Computed values

## Cmcm TiSi2(010) on I-42d ZnSiAs2(100)
r²SCAN+rVV10 results
remark: this method failed a lab check: work of separation
W_sep: 1.60 J m-2